First-principles data

* Sc3Al2N5 in R-3m, +1% biaxial strain in the (11-20) plane: SevenNet-0 (machine-learned potential) atomic volume 10.4 Å³ per atom